First-principles data

Q: What does r²SCAN give for C13H10N2O4 [P21, #4]?
A: The r2SCAN band gap without spin-orbit coupling is 2.34 eV.